Computed values

r²SCAN+rVV10 predicts that the reaction C2H2N3* + H2 → triazole + H* at a full inhibitor layer of 1,2,4-triazole (bound by triazole → C2H2N3* + ½ H2; 5.6 per nm²) on clean TiN(100) surface (1.78 nm² cell) (remark: this method missed its lab check on layers' densities and losses) has a reaction energy with the products still adsorbed, referenced to the separated reactants of 0.70 eV, a ΔE$_{r}$ for non-interacting reactants going to non-interacting products of 2.00 eV and a desorption energy of the gaseous by-product of 1.30 eV. transition-state theory on rev-vdW-DF2//r²SCAN+rVV10 gives the reaction Ru(EtCp)2 → Ru(EtCp)* + EtCp* (Ru(EtCp)2 = bis(ethylcyclopentadienyl)ruthenium) at a full inhibitor layer of butyltrihydroxysilane (bound by Si(nBu)(OH)3 → SiC4H11O3* + ½ H2; 5.4 per nm²) on clean copper (111) surface (1.48 nm² cell, gas at 10 Pa) (remark: not checked against measurements; a surface atom is drawn up, over an unknown barrier; from a constrained structure, not a true saddle; the reference layer relaxed to a lower form; with estimated vibrations) a log10 of the forward rate constant from the adsorbed state (s⁻¹) at 250 °C of -29.2.